Calculated properties

[LAK on r2SCAN geometries] a-In-Ga-O (cation ratio In:Ga = 1:1), metal with a share of the trapped electrons at an O vacancy holding one H (charge -1; with two electrons trapped on metals) (remark: such values missed their lab check, which had only other elements; a learned potential made the glass; some sites may ionize in a larger cell; some sites aren't minima in HSE06; some sites include a lasting rearrangement of the glass; most sites are probably less stable than at charge +1): average magnitude of C_Q = e²qQ/h for ¹¹⁵In over the 13 sites with In–O coordination number 4 = 302 MHz, average magnitude of C_Q = e²qQ/h for ¹¹⁵In over the 8 sites with In–O coordination number 5 = 246 MHz
[r2SCAN meta-GGA] alpha-quartz silica, pair made of the silicon vacancy and hydrogen at an interstitial site, net spin moment of 1 μB for the 0 charge state and 0 μB for the -1, metastable (not ground-state) structure at 0 and -1 (remark: from an extrapolated curve; such barriers missed their lab check, and real ones can be far lower): ΔE_b for hole capture, q = -1 (classical, from potential energy curves along the configuration coordinate) = 0.26 eV